Computed values

r2SCAN run on CeCrP2N6 (space group C2/c) finished: magnetic polarization J = 0.22 T, Fermi-level spin polarization = 100 %